DFT results

When an O atom (neighbours Ga at 1.80 Å (which has 4 O), Ga at 1.84 Å (4 O), Ga at 2.10 Å (5 O); 2.5 Å from the defect) at an O vacancy (charge 0; the missing O was bonded to 4 Ga; nearest metals Ga at 1.2 Å, Ga at 1.7 Å, Ga at 2.2 Å, Ga at 2.5 Å and Ga at 3.5 Å) in amorphous Ga2O3 (1 eV broadening, energy scale calibrated to ZnO's measured peak) is calculated with LAK with a full core hole on r²SCAN geometries (remark: such values missed their lab check; a learned potential made the glass), the position of the 5th of 5 absorption peaks at the O K edge is 546.7 eV.